Simulation summary

| Compound | Symmetry | Method | Remark | Result |
|---|---|---|---|---|
| fluorite-type PtIn₂(110)/cubic SrSe(100) stack | - | r2SCAN+rVV10 | this method failed a lab check: work of separation | ideal work of separation (W_sep) 0.729 J m-2 |
| trigonal C5 Ta6 | P3₁12, no. 151 | r2SCAN meta-GGA | - | shear modulus 185 GPa; tensile modulus 456 GPa |
| P63/mmc Sr(10-10) on P4/mbm Nb3Si2(100), fit 2 | - | r2SCAN+rVV10 | - | ideal work of separation (W_sep) 1.80 J m-2; minimum interfacial distance 3.05 Å; CPD -0.740 eV |
| PtSi deposited on amorphous HfSiO₄ | - | r2SCAN with HSE06 band edges | a learned potential made the glass; doubtful | p-type SBH 4.17 eV |